{"formula": "glassy InGaZnO₄", "case": "reaction In-O + HF → In-F + H-O of one molecule with one In-O bond, at one 2.15 Å bond picked as typical, with the attacked In bonded to 5 O, and the leaving O to 1 Ga, 1 Zn and 2 In at angles of 105°, 106° and 120° to the bond", "xc": "r2SCAN+rVV10", "remark": "this method missed its lab check on reaction energies; a learned potential made the glass; other bonds change too; the search is unsure in glasses with a metal; the molecule falls apart with no barrier; the attacked bond doesn't fully break", "reaction energy (from the free gas and the empty glass, negative if favourable) [eV]": 0.01}